DFT results

With r²SCAN, we obtain for InFe₂Y₆ [Immm] a specific surface energy of the easiest face in its most favourable termination of 0.95 J m⁻² and a Φ (lowest-energy face, lowest-energy termination) of 3.16 eV.